Within r²SCAN, tetragonal Mo6Ta (I4/mmm) is found to have a ħω_p of 6.23 eV, an rms band velocity at the Fermi level of 7.78 ×10⁵ m/s, a ρ_0 × λ of 10.5 ×10⁻¹⁶ Ω m², a smallest principal plasma frequency of 6.02 eV, a max. plasma freq. of 6.33 eV and a resistivity × MFP along the best axis of 10.4 ×10⁻¹⁶ Ω m².
La2Ni5Cu5 (Pmmm) was studied in r²SCAN, where its ħω_p equals 3.79 eV, its rms band velocity at the Fermi level equals 3.92 ×10⁵ m/s, its ρ_0 × λ equals 14.2 ×10⁻¹⁶ Ω m², its smallest principal plasma frequency equals 3.03 eV, its max. plasma freq. equals 4.95 eV and its resistivity × MFP along the best axis equals 9.01 ×10⁻¹⁶ Ω m².
SrAu9Zn2 (I41/amd) was studied in r²SCAN, where its ħω_p equals 4.49 eV, its rms band velocity at the Fermi level equals 6.79 ×10⁵ m/s, its ρ_0 × λ equals 18.1 ×10⁻¹⁶ Ω m², its smallest principal plasma frequency equals 4.28 eV, its max. plasma freq. equals 4.89 eV and its resistivity × MFP along the best axis equals 16.1 ×10⁻¹⁶ Ω m².
Within r²SCAN, cubic Rh2PtS4 (Fd-3m) is found to have a ħω_p of 3.14 eV, an rms band velocity at the Fermi level of 3.53 ×10⁵ m/s and a ρ_0 × λ of 19.9 ×10⁻¹⁶ Ω m².
Within r²SCAN, hexagonal MnTi6Se2 (P-62m) is found to have a ħω_p of 2.52 eV, an rms band velocity at the Fermi level of 2.51 ×10⁵ m/s, a ρ_0 × λ of 21.1 ×10⁻¹⁶ Ω m², a smallest principal plasma frequency of 1.82 eV, a max. plasma freq. of 3.53 eV and a resistivity × MFP along the best axis of 11.2 ×10⁻¹⁶ Ω m².
Within r²SCAN+rVV10, Y6AlBi2 (P-62m) is found to have a ħω_p of 1.55 eV, an rms band velocity at the Fermi level of 1.85 ×10⁵ m/s, a ρ_0 × λ of 46.5 ×10⁻¹⁶ Ω m², a smallest principal plasma frequency of 1.19 eV, a max. plasma freq. of 2.09 eV and a resistivity × MFP along the best axis of 29.9 ×10⁻¹⁶ Ω m².
tetragonal Ga2Ni9W (P4/mmm) was studied in r²SCAN, where its ħω_p equals 2.24 eV, its rms band velocity at the Fermi level equals 3.14 ×10⁵ m/s, its ρ_0 × λ equals 34.4 ×10⁻¹⁶ Ω m², its smallest principal plasma frequency equals 1.74 eV, its max. plasma freq. equals 2.46 eV and its resistivity × MFP along the best axis equals 28.5 ×10⁻¹⁶ Ω m².
orthorhombic Zn9Au2La3 (Immm) was studied in r²SCAN, where its ħω_p equals 3.33 eV, its rms band velocity at the Fermi level equals 3.86 ×10⁵ m/s, its ρ_0 × λ equals 19.3 ×10⁻¹⁶ Ω m², its smallest principal plasma frequency equals 2.90 eV, its max. plasma freq. equals 4.02 eV and its resistivity × MFP along the best axis equals 13.9 ×10⁻¹⁶ Ω m².